* the aqueous cleavage of the Ta-O bond of TaO(OH)2-OTaO(OH)2 (a cluster model of Ta2O5) by OH⁻, no further explicit waters, etchant at 1 mol/L, hydrolysis: ωB97M-V/SMD//B3LYP-D4 (remark: this method missed its lab check; in ωB97M-V/SMD it lies below a neighboring minimum, so is no barrier from that side; includes the metal's uptake of water; the metal may hold too few waters; with so few waters the separated reactants lie too high, so the etchant seems too reactive; forms with a further bridge, which can be much lower, were left out) ΔGTS relative to the free reactants for Ta–O bond scission at 25 °C -56.2 kJ/mol